r2SCAN+U predicts that CrLi4O9P2 (#2) has an avg. Bader charge (Li) of 0.91 e, an avg. Bader charge (Cr) of 2.13 e, an avg. Bader charge (P) of 3.87 e and an avg. Bader charge (O) of -1.50 e.
r²SCAN gives HfMoPtZr (#99) an absorption cross section per particle volume (C_abs/V) for a small sphere immersed in water, 400 to 700 nm of 12 μm²/μm³ and an absorption cross section per particle volume (C_abs/V) for a small sphere immersed in water, 700 to 1350 nm of 4.5 μm²/μm³.
r²SCAN predicts that AuLa2Pt3Sn4 (#115) has a resistivity × MFP, worst axis of 22.9 ×10⁻¹⁶ Ω m².
r²SCAN gives Mg3Pd3Sc (#160) a real relative permittivity (n² − k²) at 633 nm of -14 and an imaginary part of the dielectric constant at a wavelength of 633 nm of 13.
r2SCAN+rVV10 gives BiCdK2SbSr (#26) a volume per atom of 34.0 Å^3/atom.
r2SCAN+rVV10 gives Li4IBrCl2 (Pmn21) a formation energy per atom of -1.81 eV per atom.
r2SCAN+U predicts that CoNa2O8RaV2 (#147) has a Vzz(Na) of 0.59 ×10²¹ V/m², an asymmetry parameter η of the Na EFG tensor of 0.11, an absolute value of eQV_zz/h at the sodium nucleus of 1.47 MHz, a highest-frequency Na NQR line of 0.739 MHz, a Vzz(Ra) of -32.2 ×10²¹ V/m² and an asymmetry parameter η of the Ra EFG tensor of 0.00.
r²SCAN predicts that Ge2Pt2Sm (#129) has an absorption cross section per particle volume (C_abs/V) for a small sphere immersed in water, 400 to 700 nm of 21 μm²/μm³ and an absorption cross section per particle volume (C_abs/V) for a small sphere immersed in water, 700 to 1350 nm of 6.4 μm²/μm³.